Simulation summary

[PBEsol on HSE06 geometries] hexagonal La2O3 [P-3m1], Co on the La site (Co_La), charge -2, spin 1, about C1 symmetry, nucleus: La with 7 O at 2.38 to 2.76 Å, 4.78 Å from the atom with the most spin (remark: hardly checked against measurements for such a metal; the isotropic part lacks core polarization): ¹³⁹La isotropic hyperfine coupling constant = 8.05 MHz, anisotropic HF constant b of ¹³⁹La (defined by A∥ = a + 2b) = 1.48 MHz